As on O's site in bixbyite In2O3 (Ia-3) (charge +1) was studied in r²SCAN (remark: such values missed their lab check, which had only other elements), where its In 3d EB(defective) − EB(pristine) in the initial-state picture for an atom 2.4 Å from the defect centre equals 0.71 eV, its In 3d binding energy shift from the defect-free crystal in the initial-state approximation, for one atom 2.6 Å from the defect centre (lower value of 2 site types at this distance) equals 0.38 eV, its initial-state In 3d core-level shift (CLS, binding-energy scale) from pristine bulk for one atom in the shell 2.6 Å from the defect center, higher in value of the shell's 2 site classes equals 0.47 eV, its In 3d EB(defective) − EB(pristine) in the initial-state picture for an atom 3.2 Å from the defect centre equals 0.81 eV, its In 3d EB(defective) − EB(pristine) in the initial-state picture for an atom 3.3 Å from the defect centre equals 0.40 eV and its In 3d EB(defective) − EB(pristine) in the initial-state picture for an atom 3.4 Å from the defect centre equals 0.32 eV.